At the optB88-vdW level, Li6H5F (space group C2/m, monoclinic) (remark: doubtful: it includes the strain energy of another functional's geometry) shows an excess enthalpy over a mechanical mixture of Fm-3m LiF and Fm-3m LiH of 10.95 meV per atom.